Computed values

Compound, System, Functional, DOS near E_F (about ±0.2 eV) [states/eV per atom], Hill-averaged shear modulus G_H [GPa], Young's modulus E in the Hill approximation [GPa], Elastic stiffness constant C11 [GPa], Elastic stiffness constant C12 [GPa], Elastic stiffness constant C44 [GPa]
Heusler TaRu2Al, with the lattice vectors of MoRu2Al, r2SCAN+rVV10, 0.019, 166.5, 423.0, 536.3, 192.4, 163.0